DFT results

amorphous InGaZnO4 (cooled at 3 K/ps), Zn atom (neighbours O at 1.90, 1.98 and 2.04 Å; H at 1.74 Å; nearest metal Ga at 2.85 Å; 1.74 Å from the defect) at an O vacancy holding one H (charge +1; as H on metal; the missing O was bonded to 2 In and 1 Zn; nearest metals Zn at 1.8 Å, In at 2.1 Å, In at 2.1 Å, Ga at 3.3 Å and Zn at 3.5 Å)
functional: HSE06 ΔSCF on r2SCAN geometries
remark: not checked against measurements; a learned potential made the glass; without the cell's charged background, about 0.2 eV higher per unit of positive charge
core-level Zn 2p binding-energy shift (relative to its element's mean in the defect-free film): 0.73 eV